{"formula": "Cu2GeSe2Te", "sg": "Imm2", "xc": "MACE-MPA-0 (machine-learned potential)", "remark": "without LO-TO splitting", "highest Γ-point phonon frequency [cm^-1]": 229}